DFT results

At the PBEsol+D3(BJ) level, the (100) surface plane of rubidium barium bromide (RbBaBr3) in Pmmn (thickness t = 9.8 Å) shows a surface energy of 0.45 J/m².

According to vdW-DF3-opt1, the (100) surface plane of W-Pt-Ni compound WPtNi2 in I-4m2 (thickness t = 3.6 Å) has an electron work function of 5.34 eV.

At the r²SCAN level, Hf2TiPt2NiAl3 in Amm2 shows a Debye temperature derived from elastic moduli of 359.6 K.

At the GGA-PBEsol level, rock-salt SnTe in Fm-3m shows an a-axis length of 6.290 angstrom. Experimentally, SnTe (Fm-3m) has a = 6.327 Å (cubic, 298 K).

At the r2SCAN+rVV10 level, the (110) surface plane of Co-Ni-Cu compound CoNiCu3 in I4mm (thickness t = 3.5 Å) shows an electron work function of 4.81 eV.

At the GGA-PBEsol level, the Mg-Tl-Al compound Mg3Tl4Al2 in C2/m shows a R at 589 nm of 84.41 %, an index of refraction at 589 nm of 1.428, an optical constant k at λ = 589 nm of 5.545, an index of refraction at 193 nm of 0.191 and an optical constant k at λ = 193 nm of 1.692.

At the r²SCAN level, the (010) surface of Ag2GeTe3 in Cmc21 (7.6 Å film) shows a surface energy of 0.16 J/m².

According to PET-OMAD-S (machine-learned potential), the (11-20) surface plane of scandium indium sulfide (ScInS2) in R-3m (thickness t = 3.7 Å) has a surface energy of 0.48 J/m².

At the GGA-PBEsol level, the V_Cl[0] defect in potassium nickel rhodium chloride (KNiRhCl6) in P312 (27-atom host supercell) shows an average outward displacement of the defect's nearest neighbors of 0.104 angstrom and a maximum change in position of a host atom of 0.177 angstrom.

According to r²SCAN, the (110) surface plane of Rh-Au-Cu-Zn compound RhAuCuZn in F-43m (thickness t = 4.3 Å) has a DOS within ~0.2 eV of E_F of 0.496 states/eV per atom.

At the HSE level, the V_Ti[0] defect in Ti-Ir-Rh compound Ti2IrRh9 in P4/mmm (48-atom host supercell) shows a DOS within ~0.4 eV of E_F of 0.616 states/eV per atom.

According to HSE, the (11-20) surface plane of Pt-Pd-Ni compound Pt2PdNi3 in P3m1 (thickness t = 5.3 Å) has a DOS within ~0.2 eV of E_F of 0.263 states/eV per atom, an electron spin polarization in an energy window around E_F of -19.43 % and a highest spin magnetic moment among all atomic sites of 1.455 μB.

According to PBEsol+DMFT, a (001) film of HfCrP (about 8 Å thick, with Zr for the outermost Hf) has a calculated E_g of 0.00 eV.

At the r²SCAN level, the (11-20) surface plane of Fe-Co-Ni compound Fe2CoNi3 in P-3m1 (thickness t = 6.2 Å) shows an electron work function of 4.15 eV.

According to r2SCAN0, ordered LiSn0.5Ge0.5S2 in Cm has a calculated max. energy gap near E_F of 3.581 eV and a calculated energy separation between the highest filled and lowest empty states of 3.581 eV.

At the MACE-MPA-0 (machine-learned potential) level, Zr substituting for La (site 1 of 2) in La2TaNbO8 in P2 (1 in 4) shows a substitution energy E_sub of 1.73 eV.